Computed values

With r2SCANh, we obtain for BaTa2O6 (P-31m) an ε_inf of 3.56, a lowest zone-centre optical mode frequency of 26 cm⁻¹ and a highest Γ-point phonon frequency including LO–TO splitting of 787 cm⁻¹.
With r2SCAN, we obtain for Ba2GeAs2 (No. 14) an ε_inf of 9.98, a lowest zone-centre optical mode frequency of 52 cm⁻¹, a highest Γ-point phonon frequency including LO–TO splitting of 279 cm⁻¹ and a highest principal value of the static permittivity tensor ε(0) of 19.37.